Simulation summary

Crystal  Case  Theory  Remark  Initial-state O 1s binding-energy shift (relative to its element's mean in the defect-free film) [eV]  Initial-state O 1s binding-energy shift (relative to the same atom without the defect) [eV]
a-InGaZnO (In:Ga:Zn = 2:1:2)  O atom (bonded to 3 In and 1 Zn; 2.67 Å from the defect) at an O vacancy holding one H (charge +1; as H on metal; the missing O was bonded to 3 In and 1 Ga; nearest metals Ga at 1.9 Å, In at 2.2 Å, In at 2.4 Å, In at 2.5 Å and Ga at 3.4 Å)  r²SCAN  not checked against measurements; a learned potential made the glass; without the cell's charged background, about 0.2 eV higher per unit of positive charge; with the core hole its sign may differ  0.29  0.37
a-InGaZnO (In:Ga:Zn = 4:2:3)  O atom (bonded to 2 In, 1 Ga and 1 Zn; to 1 In, 1 Ga and 1 Zn without the defect; 3.80 Å from the defect) at an O vacancy holding one H (charge -1; as H on metal; the missing O was bonded to 3 In and 1 Zn; nearest metals In at 2.2 Å, In at 2.2 Å, Zn at 2.3 Å, In at 2.3 Å and Ga at 3.2 Å)  r²SCAN  not checked against measurements; a learned potential made the glass; it may ionize in a larger cell; metals trap two of the electrons, and in HSE06 such forms are almost never as stable as charge +1; without the cell's charged background, about 0.2 eV higher per unit of positive charge; with the core hole its sign may differ  -0.47  -0.11
InGaZnO₄ in the amorphous phase  O atom (bonded to 1 In and 2 Ga; 2.75 Å from the defect) at an O vacancy holding one H (charge -1; as H on metal; the missing O was bonded to 1 In, 1 Ga and 1 Zn; nearest metals In at 1.6 Å, Ga at 1.7 Å, Zn at 2.5 Å, Zn at 2.7 Å and Ga at 3.7 Å)  r²SCAN  not checked against measurements; a learned potential made the glass; metals trap two of the electrons, and in HSE06 such forms are almost never as stable as charge +1; without the cell's charged background, about 0.2 eV higher per unit of positive charge; with the core hole its sign may differ  -0.10  -0.13
amorphous In-Ga-Zn oxide (In:Ga:Zn = 1:3:2)  O atom (bonded to 1 In and 2 Ga; 3.33 Å from the defect) at an O vacancy (charge 0; the missing O was bonded to 2 In, 1 Ga and 1 Zn; nearest metals In at 1.4 Å, Ga at 1.6 Å, In at 2.5 Å, Zn at 2.6 Å and Ga at 3.7 Å)  r²SCAN  not checked against measurements; a learned potential made the glass; with the core hole its sign may differ  -0.24  0.09
a-InGaZnO (In:Ga:Zn = 3:1:2)  O atom (bonded to 1 In, 1 Ga and 1 Zn; 3.80 Å from the defect) at interstitial H (charge -1; as a hydroxyl; nearest metals In at 2.6 Å, In at 2.6 Å, Ga at 2.7 Å, Zn at 2.8 Å and In at 3.1 Å)  r²SCAN  not checked against measurements; a learned potential made the glass; it may ionize in a larger cell; metals trap two of the electrons, and in HSE06 such forms are almost never as stable as charge +1; without the cell's charged background, about 0.2 eV higher per unit of positive charge; with the core hole its sign may differ  -0.14  -0.05
a-InGaZnO (In:Ga:Zn = 10:1:1)  O atom (bonded to 3 In and 1 Zn; 2.98 Å from the defect) at interstitial H (charge -1; as H on metal; nearest metals Zn at 1.8 Å, In at 2.0 Å, In at 2.1 Å, Zn at 3.2 Å and In at 3.3 Å)  r²SCAN  not checked against measurements; a learned potential made the glass; usually not the lowest form at this charge; without the cell's charged background, about 0.2 eV higher per unit of positive charge; with the core hole its sign may differ  0.06  0.06
amorphous gallium zinc oxide with an atomic Ga:Zn ratio of 1:1  O atom (of a hydroxyl; neighbours Ga at 1.91 Å (which has 5 O), Zn at 1.97 Å (3 O); H at 0.970 Å; 0.97 Å from the defect) at interstitial H (charge -1; as a hydroxyl; nearest metals Ga at 2.4 Å, Zn at 2.4 Å, Zn at 2.7 Å, Zn at 3.1 Å and Zn at 3.2 Å)  r²SCAN  not checked against measurements; a learned potential made the glass; metals trap two of the electrons, and in HSE06 such forms are almost never as stable as charge +1; includes a lasting rearrangement of the glass; without the cell's charged background, about 0.2 eV higher per unit of positive charge; with the core hole its sign may differ  0.47  0.88
a-InGaZnO (In:Ga:Zn = 2:2:1)  O atom (bonded to 2 In and 1 Ga; 3.73 Å from the defect) at interstitial H (charge -1; as a hydroxyl; nearest metals Ga at 2.3 Å, In at 2.7 Å, Ga at 2.9 Å, In at 2.9 Å and Ga at 2.9 Å)  r²SCAN  not checked against measurements; a learned potential made the glass; metals trap two of the electrons, and in HSE06 such forms are almost never as stable as charge +1; without the cell's charged background, about 0.2 eV higher per unit of positive charge; with the core hole its sign may differ  -0.11  -0.01
a-InGaZnO (In:Ga:Zn = 2:1:1)  O atom (bonded to 1 In and 2 Ga; 3.51 Å from the defect) at an O vacancy (charge 0; the missing O was bonded to 1 In and 2 Ga; nearest metals Ga at 1.6 Å, Ga at 1.6 Å, In at 2.1 Å, Zn at 3.2 Å and In at 3.2 Å)  r²SCAN  not checked against measurements; a learned potential made the glass; with the core hole its sign may differ  0.15  0.01
amorphous indium gallium oxide with an atomic In:Ga ratio of 1:1  O atom (bonded to 2 In; 3.77 Å from the defect) at an O vacancy holding one H (charge -1; as H on metal; the missing O was bonded to 3 In; nearest metals In at 1.6 Å, In at 2.1 Å, Ga at 3.1 Å, In at 3.5 Å and In at 3.6 Å)  r²SCAN  not checked against measurements; a learned potential made the glass; it may ionize in a larger cell; metals trap two of the electrons, and in HSE06 such forms are almost never as stable as charge +1; without the cell's charged background, about 0.2 eV higher per unit of positive charge; with the core hole its sign may differ  -1.01  0.09
a-InGaZnO (In:Ga:Zn = 2:3:1)  O atom (bonded to 3 In and 1 Ga; 2.88 Å from the defect) at interstitial H (charge -1; as a hydroxyl; nearest metals Ga at 2.3 Å, Ga at 2.4 Å, Ga at 2.5 Å, In at 2.5 Å and In at 2.8 Å)  r²SCAN  not checked against measurements; a learned potential made the glass; it may ionize in a larger cell; metals trap two of the electrons, and in HSE06 such forms are almost never as stable as charge +1; without the cell's charged background, about 0.2 eV higher per unit of positive charge; with the core hole its sign may differ  -0.21  -0.27
a-InGaZnO (In:Ga:Zn = 1:2:1)  O atom (bonded to 1 In and 2 Ga; 3.36 Å from the defect) at interstitial H (charge -1; as H on metal; nearest metals Zn at 1.6 Å, In at 1.9 Å, Ga at 2.8 Å, In at 2.9 Å and In at 2.9 Å)  r²SCAN  not checked against measurements; a learned potential made the glass; usually not the lowest form at this charge; without the cell's charged background, about 0.2 eV higher per unit of positive charge; with the core hole its sign may differ  -0.17  -0.10
amorphous indium zinc oxide with an atomic In:Zn ratio of 1:3  O atom (bonded to 1 In and 3 Zn; 3.15 Å from the defect) at interstitial H (charge +1; as a hydroxyl; nearest metals Zn at 2.4 Å, Zn at 2.5 Å, Zn at 2.5 Å, Zn at 2.5 Å and In at 2.6 Å)  r²SCAN  not checked against measurements; a learned potential made the glass; without the cell's charged background, about 0.2 eV higher per unit of positive charge; with the core hole its sign may differ  0.72  0.24
a-InGaZnO (In:Ga:Zn = 1:1:4)  O atom (bonded to 2 Ga and 1 Zn; 3.11 Å from the defect) at interstitial H (charge -1; as H on metal; nearest metals Zn at 1.6 Å, Zn at 1.8 Å, In at 2.9 Å, Zn at 3.0 Å and In at 3.3 Å)  r²SCAN  not checked against measurements; a learned potential made the glass; usually not the lowest form at this charge; without the cell's charged background, about 0.2 eV higher per unit of positive charge; with the core hole its sign may differ  0.24  0.14
amorphous indium zinc oxide with an atomic In:Zn ratio of 2:1  O atom (bonded to 3 In and 1 Zn; 2.75 Å from the defect) at interstitial H (charge +1; as a hydroxyl; nearest metals Zn at 2.4 Å, In at 2.7 Å, In at 2.7 Å, Zn at 2.8 Å and In at 2.9 Å)  r²SCAN  not checked against measurements; a learned potential made the glass; includes a lasting rearrangement of the glass; without the cell's charged background, about 0.2 eV higher per unit of positive charge; with the core hole its sign may differ  -0.08  0.01
a-InGaZnO (In:Ga:Zn = 5:1:6)  O atom (bonded to 2 In and 2 Zn; to 2 In and 1 Zn without the defect; 3.32 Å from the defect) at an O vacancy (charge +2; the missing O was bonded to 1 In and 3 Zn; nearest metals Zn at 1.8 Å, Zn at 2.4 Å, Zn at 2.5 Å, Zn at 2.9 Å and In at 3.2 Å)  r²SCAN  not checked against measurements; a learned potential made the glass; without the cell's charged background, about 0.2 eV higher per unit of positive charge; with the core hole its sign may differ  -0.28  0.42